First-principles data

| crystal | space group | system | functional | remark | work function [eV] |
|---|---|---|---|---|---|
| Y$_{3}$Se$_{2}$ | R$\bar{3}$c | (10$\bar{1}$1) surface plane, slab thickness = 8.5 Å | HSE06 | - | 3.07 |
| La$_{3}$Zn$_{2}$ | I4/mmm | (101) surface plane, slab thickness = 11.0 Å | r²SCAN | - | 3.16 |
| Sr$_{2}$LaAg$_{6}$ | - | slab cut parallel to the (10$\bar{1}$0) plane, thickness ≈ 14 Å, indexed as {11-20} in the underlying hexagonal cell, Cu substituted for the outermost Ag | HSE06 | - | 2.93 |
| BaY$_{4}$In$_{5}$ | P4/mmm | (110) surface plane, slab thickness = 8.0 Å | SOGGA | - | 3.48 |
| CoAl$_{3}$ | P6$_{3}$/mmc | (0001) surface plane, slab thickness = 3.7 Å | LDA | - | 3.77 |
| La$_{3}$RhAg$_{2}$In$_{3}$ | P$\bar{6}$2m | (10$\bar{1}$0) surface plane, slab thickness = 6.5 Å | HSE06 | - | 2.52 |
| Ta$_{4}$Mo | I4/m | (100) surface plane, slab thickness = 10.9 Å | GGA-PBEsol | - | 4.07 |
| SmTl3 | Pm-3m | (111) surface, 5.5 Å film | r²SCAN | - | 3.38 |
| CaNiAgGe | P4/nmm | (100) surface, 5.9 Å film | GGA-PBEsol | - | 3.20 |
| Zr3TaSe8 | - | P substituting for Se (site 4 of 4) in a sheet, 4.17% P | r2SCAN+SOC | - | 5.12 |
| ZrTa$_{2}$N | P4/nmm | (100) surface plane, slab thickness = 8.2 Å | GGA-PBEsol | - | 3.59 |
| ScNi$_{2}$Sb | P6$_{3}$/mmc | (10$\bar{1}$0) surface plane, slab thickness = 3.6 Å | r²SCAN | - | 3.39 |
| Pd$_{5}$Ni$_{2}$ | I4/mmm | (100) surface plane, slab thickness = 5.4 Å | r²SCAN | doubtful: the cells may differ in a second way, such as a distortion that only some of them made, so their differences needn't come from the stated change | 4.78 |
| UHg2 | P6/mmm | (10-11) surface, 9.8 Å film | r²SCAN | doubtful | 3.82 |
| SrNiSi | P2$_{1}$3 | (110) surface plane, slab thickness = 8.8 Å | GGA-PBEsol | - | 2.47 |
| NiPo (nickel polonide) | P6$_{3}$/mmc | (10$\bar{1}$0) surface plane, slab thickness = 3.6 Å | LDA | - | 4.13 |